| compound | space group | case | method | remark | result |
|---|---|---|---|---|---|
| rhombohedral Sc₂Zr₆Ir | R-3 | - | r2SCAN | - | enthalpy of formation -0.21 eV/atom |
| hexagonal Ru₂B₃ | P6₃/mmc | spin-orbit: if heavy | isotropic Eliashberg theory in r2SCAN | - | superconducting critical temperature Tc (isotropic Migdal–Eliashberg, r2SCAN, with any spin–orbit coupling correction) 0.0 K |
| tetragonal Ti₅NbTe₂ | P-4m2 | (201) surface | r2SCAN+rVV10 | - | surface energy σ 1.73 J/m^2 |
| rhombohedral SnGeO₃ | R-3 | - | r2SCAN | - | B0 36 GPa |
| triclinic KNa₄Ca₄(AsO₄)₄F | P1 | - | r2SCAN | - | ρ_calc 3.57 g/cc; formation energy with respect to competing phases 19 meV/atom; crystal binding energy relative to isolated atoms 4.70 eV/atom |
| orthorhombic ZrAu₃ | Pmmn | (201) surface | r2SCAN+rVV10 | - | surface energy σ 1.48 J/m^2 |
| TlBaCu4Se4 | Cmmm | (021) surface | r2SCAN | - | surface energy σ 0.41 J/m^2 |
| tetragonal MoTc₄AlSi₂ | I4/mcm | - | r2SCAN | - | enthalpy of formation -0.35 eV/atom |
| Zn3Te2S | Cc | - | r2SCANh | - | high-frequency dielectric constant 6.77; minimum optical phonon frequency at q = 0 51 cm^-1; frequency of the highest optical mode at the Γ point (LO–TO splitting included) 313 cm^-1 |
| tetragonal HgIn₂Te₄ | P-42m | temperature: 600, bands: hse06, carriers: holes, doping: 19 | perturbation theory (r2SCAN) | - | ε∞ used in AMSET 9.6 |
| monoclinic Bi(IO₃)(SO₄) | P2₁/c | - | a learned potential, harmonic, on a structure that the potential relaxed and DFT didn't | - | wavenumber of the lowest-lying q = 0 optical phonon computed with an ML potential (negative for an unstable mode) 44 cm^-1; ML-potential frequency of the top Gamma-point phonon excluding the LO shift 1193 cm^-1; lowest phonon frequency at cell-doubling wavevectors from a machine-learning potential (negative if imaginary) 28 cm^-1; largest imaginary phonon frequency from a machine-learning potential (given as negative, 0 if none) 0 cm^-1; highest phonon wavenumber calculated with a machine-learning force field 1251 cm^-1; average phonon frequency from a machine-learning interatomic potential 429 cm^-1 |
| monoclinic Hf₂Te | C2/m | (001) surface | r2SCAN | - | surface energy σ 0.61 J/m^2 |
| orthorhombic Ba₂Sr₄Ge₃N₄ | Ccce | temperature: 300, bands: hse06, doping: 20 | r2SCAN's bands fitted to HSE06's (with spin-orbit coupling) | - | HSE06+SOC band gap of the bands used (negative for band overlap) 0.07 eV |
| orthorhombic SnONH | Pnma | (100) surface | r2SCAN+rVV10 | - | VBM depth below vacuum 5.83 eV |
| cubic Ti₇MnFe₁₆Si₈ | Fm-3m | - | r2SCAN | - | volume 11.2 Å³ per atom |
| trigonal In₂Sn | P-3m1 | (01-14) surface | r2SCAN+rVV10 | perhaps lowered by a distortion | surface energy σ 0.50 J/m^2 |